{"compound": "Yb2O2(CO3)", "space_group": "Cmcm", "method": "r²SCAN", "average Bader volume per Yb atom [Å3]": 12.2, "average Bader volume per C atom [Å3]": 3.2, "average Bader volume per O atom [Å3]": 13.1}
{"compound": "C28H18Cl6", "space_group": "P-1", "method": "r2SCAN+rVV10", "average Bader volume per C atom [Å3]": 10.4, "average Bader volume per H atom [Å3]": 6.4, "average Bader volume per Cl atom [Å3]": 30.2}
{"compound": "Ge2 Sc1 Zn2", "space_group": "Cmcm", "method": "r²SCAN", "average Bader volume per Sc atom [Å3]": 11.2, "average Bader volume per Zn atom [Å3]": 14.4, "average Bader volume per Ge atom [Å3]": 21.3}
{"compound": "Mg6Pd10Cu", "space_group": "P-31m", "method": "r²SCAN", "average Bader volume per Mg atom [Å3]": 5.3, "average Bader volume per Pd atom [Å3]": 21.7, "average Bader volume per Cu atom [Å3]": 14.4}
{"compound": "Al1 I4 Tl1", "space_group": "P2₁/c", "method": "r2SCAN+rVV10", "average Bader volume per Tl atom [Å3]": 33.2, "average Bader volume per Al atom [Å3]": 6.7, "average Bader volume per I atom [Å3]": 51.2}
{"compound": "Cl7 Ga3 Hf1", "space_group": "Cm", "method": "r2SCAN+rVV10", "average Bader volume per Ga atom [Å3]": 24.3, "average Bader volume per Hf atom [Å3]": 11.5, "average Bader volume per Cl atom [Å3]": 29.8}
{"compound": "Br1 Fe1 O7 Te3", "space_group": "P2₁/c", "method": "r2SCAN+U", "average Bader volume per Fe atom [Å3]": 8.8, "average Bader volume per Te atom [Å3]": 18.8, "average Bader volume per Br atom [Å3]": 38.3, "average Bader volume per O atom [Å3]": 15.4}
{"compound": "Mg6PdZn", "space_group": "I4/mmm", "method": "r²SCAN", "average Bader volume per Mg atom [Å3]": 13.8, "average Bader volume per Pd atom [Å3]": 41.1, "average Bader volume per Zn atom [Å3]": 30.6}
{"compound": "Cu(NO₃)₂·6H₂O", "space_group": "P1̄", "method": "r2SCAN+U+rVV10", "average Bader volume per N atom [Å3]": 5.5, "average Bader volume per H atom [Å3]": 1.7, "average Bader volume per Cu atom [Å3]": 9.1, "average Bader volume per O atom [Å3]": 15.1}
{"compound": "Cu1 F6 Pd2", "space_group": "C2/c", "method": "r2SCAN+U+rVV10", "average Bader volume per Cu atom [Å3]": 9.7, "average Bader volume per Pd atom [Å3]": 16.0, "average Bader volume per F atom [Å3]": 13.0}
{"compound": "Y3Pd2Si3", "space_group": "Cmcm", "method": "r²SCAN", "average Bader volume per Y atom [Å3]": 15.5, "average Bader volume per Pd atom [Å3]": 22.4, "average Bader volume per Si atom [Å3]": 21.9}
{"compound": "Ca6 Cu2 Sn1", "space_group": "Immm", "method": "r²SCAN", "average Bader volume per Ca atom [Å3]": 18.5, "average Bader volume per Cu atom [Å3]": 36.9, "average Bader volume per Sn atom [Å3]": 62.4}
{"compound": "ScCrRh4Ga2", "space_group": "P4/mmm", "method": "r²SCAN", "average Bader volume per Sc atom [Å3]": 9.2, "average Bader volume per Cr atom [Å3]": 9.9, "average Bader volume per Rh atom [Å3]": 17.6, "average Bader volume per Ga atom [Å3]": 12.1}
{"compound": "barium zirconium borate", "space_group": "R3̄", "method": "r²SCAN", "average Bader volume per Ba atom [Å3]": 24.6, "average Bader volume per Zr atom [Å3]": 10.0, "average Bader volume per B atom [Å3]": 1.6, "average Bader volume per O atom [Å3]": 15.6}
{"compound": "Ga1 Y2 Zn5", "space_group": "Cmcm", "method": "r²SCAN", "average Bader volume per Y atom [Å3]": 16.4, "average Bader volume per Zn atom [Å3]": 18.0, "average Bader volume per Ga atom [Å3]": 25.3}
{"compound": "Si1 Sn1 Te2 Zr2", "space_group": "P4̄m2", "method": "r²SCAN", "average Bader volume per Zr atom [Å3]": 15.1, "average Bader volume per Sn atom [Å3]": 23.5, "average Bader volume per Si atom [Å3]": 21.7, "average Bader volume per Te atom [Å3]": 30.7}
{"compound": "Co1 Ni4 Zr1", "space_group": "F4̄3m", "method": "r²SCAN", "average Bader volume per Zr atom [Å3]": 12.6, "average Bader volume per Co atom [Å3]": 13.1, "average Bader volume per Ni atom [Å3]": 12.1}
{"compound": "Al1 Ca2 Ge3", "space_group": "Pnma", "method": "r²SCAN", "average Bader volume per Ca atom [Å3]": 14.4, "average Bader volume per Al atom [Å3]": 10.5, "average Bader volume per Ge atom [Å3]": 32.6}
{"compound": "Hf1 Nb1 Ru2", "space_group": "Pmma", "method": "r²SCAN", "average Bader volume per Hf atom [Å3]": 12.6, "average Bader volume per Nb atom [Å3]": 13.6, "average Bader volume per Ru atom [Å3]": 19.5}
{"compound": "As3 C1 Se3 Y8", "space_group": "R3̄m", "method": "r2SCAN+rVV10", "average Bader volume per Y atom [Å3]": 18.3, "average Bader volume per C atom [Å3]": 22.6, "average Bader volume per As atom [Å3]": 34.1, "average Bader volume per Se atom [Å3]": 32.9}
{"compound": "AgCr2S4", "space_group": "C2/m", "method": "r²SCAN", "average Bader volume per Ag atom [Å3]": 17.6, "average Bader volume per Cr atom [Å3]": 9.4, "average Bader volume per S atom [Å3]": 23.1}
{"compound": "Co3 Fe2 Mn1 Sn6", "space_group": "P2/m", "method": "r²SCAN", "average Bader volume per Mn atom [Å3]": 12.2, "average Bader volume per Fe atom [Å3]": 13.0, "average Bader volume per Co atom [Å3]": 13.6, "average Bader volume per Sn atom [Å3]": 22.9}
{"compound": "ScPdAg", "space_group": "Cmcm", "method": "r²SCAN", "average Bader volume per Sc atom [Å3]": 10.7, "average Bader volume per Pd atom [Å3]": 22.4, "average Bader volume per Ag atom [Å3]": 19.4}
{"compound": "C₈H₅ClN₂O₆", "space_group": "P1̄", "method": "r2SCAN+rVV10", "average Bader volume per C atom [Å3]": 8.7, "average Bader volume per H atom [Å3]": 5.8, "average Bader volume per O atom [Å3]": 16.1, "average Bader volume per N atom [Å3]": 6.7, "average Bader volume per Cl atom [Å3]": 25.8}
{"compound": "Ba1 Cu1 Pt1 Sb2", "space_group": "P4/nmm", "method": "r²SCAN", "average Bader volume per Ba atom [Å3]": 25.7, "average Bader volume per Pt atom [Å3]": 25.6, "average Bader volume per Cu atom [Å3]": 17.1, "average Bader volume per Sb atom [Å3]": 26.0}
{"compound": "Ce2 S2 Te1", "space_group": "P3̄m1", "method": "r2SCAN+rVV10", "average Bader volume per Ce atom [Å3]": 21.4, "average Bader volume per Te atom [Å3]": 44.1, "average Bader volume per S atom [Å3]": 29.5}
{"compound": "Al1 Cu1 Ni2", "space_group": "I4/mmm", "method": "r²SCAN", "average Bader volume per Ni atom [Å3]": 13.8, "average Bader volume per Cu atom [Å3]": 11.7, "average Bader volume per Al atom [Å3]": 5.6}
{"compound": "Cl6 Hg3 Pa1 Te2", "space_group": "P2₁/c", "method": "r2SCAN+rVV10", "average Bader volume per Hg atom [Å3]": 26.7, "average Bader volume per Pa atom [Å3]": 19.6, "average Bader volume per Te atom [Å3]": 35.4, "average Bader volume per Cl atom [Å3]": 32.1}
{"compound": "CaAgSb2", "space_group": "P4/nmm", "method": "r2SCAN+rVV10", "average Bader volume per Ca atom [Å3]": 14.3, "average Bader volume per Ag atom [Å3]": 20.9, "average Bader volume per Sb atom [Å3]": 32.6}
{"compound": "RbAgNbBr6", "space_group": "P-31c", "method": "r2SCAN+rVV10", "average Bader volume per Rb atom [Å3]": 29.5, "average Bader volume per Ag atom [Å3]": 20.4, "average Bader volume per Nb atom [Å3]": 13.5, "average Bader volume per Br atom [Å3]": 39.2}
{"compound": "Y2Zn5Ga3", "space_group": "Ibam", "method": "r²SCAN", "average Bader volume per Y atom [Å3]": 16.7, "average Bader volume per Zn atom [Å3]": 17.1, "average Bader volume per Ga atom [Å3]": 19.9}
{"compound": "B1 Ru6 Zr2", "space_group": "Fm3̄m", "method": "r²SCAN", "average Bader volume per Zr atom [Å3]": 12.2, "average Bader volume per Ru atom [Å3]": 16.3, "average Bader volume per B atom [Å3]": 6.7}